Calculated properties

TaSiN<sub>3</sub> (C2/c, No. 15)
functional: DFT (r2SCAN)
heat of formation: -1.14 eV per atom